Formula  Space group  System  Method  Bader charge of N (ground state) [e]  Change in the Bader charge of N (from the perfect crystal) [e]
beta-Si3N4  P63/m  B on Si's site next to interstitial O, charge -1, atom: N with 1 O at 1.52 Å, 1 B at 1.65 Å and 2 Si at 1.79 to 1.87 Å, 1.5 Å from the defect  DFT-r2SCAN  -1.47  0.84